First-principles data

With HSE06, we obtain for moganite-type AlPO4 a calculated lowest direct bandgap of 7.77 eV and a calculated energy gap including spin-orbit interaction of 7.71 eV. As measured, AlPO4 (phase not stated) has an optical gap of 8.1 eV.
With r2SCAN+U+rVV10, we obtain for TlFeBr4 [#52] a calculated lowest direct bandgap of 2.00 eV and a calculated energy gap including spin-orbit interaction of 1.96 eV.
With HSE06, we obtain for C12H8CdN10S2 [#41] a calculated lowest direct bandgap of 3.32 eV and a calculated energy gap including spin-orbit interaction of 3.24 eV.
With HSE06, we obtain for Li5PuSe4 [Immm] a calculated lowest direct bandgap of 2.84 eV.
With GW (G0W0@r2SCAN), we obtain for MgZrN2 [#166] a calculated lowest direct bandgap of 3.22 eV, a VBM quasiparticle weight Z of 0.76, a quasiparticle renormalization factor Z at the CBM of 0.80, a calculated energy gap including spin-orbit interaction of 2.13 eV and a calculated min. direct gap (incl. SOC) of 3.19 eV.
Calculations on CeCrTiO6 [#102] with r2SCAN+U yield a calculated lowest direct bandgap of 0.53 eV.
With HSE06, we obtain for NaLa2RhO6 [#14] a calculated lowest direct bandgap of 1.40 eV.
Calculations on FrMnVF6 [#74] with HSE06 yield a calculated lowest direct bandgap of 3.40 eV and a calculated energy gap including spin-orbit interaction of 3.36 eV.
With HSE06, we obtain for RbY2AgSe4 [#63] a calculated lowest direct bandgap of 2.17 eV and a calculated energy gap including spin-orbit interaction of 1.93 eV.
With HSE06, we obtain for Li5AtCl4 [#156] a calculated lowest direct bandgap of 3.21 eV, a calculated energy gap including spin-orbit interaction of 2.20 eV and a calculated min. direct gap (incl. SOC) of 2.20 eV.
With HSE06, we obtain for CaLa2CoO6 [#2] a calculated lowest direct bandgap of 3.16 eV.
With HSE06, we obtain for AcSbO2Se [#63] a calculated lowest direct bandgap of 3.20 eV, a calculated energy gap including spin-orbit interaction of 3.00 eV and a calculated min. direct gap (incl. SOC) of 3.09 eV.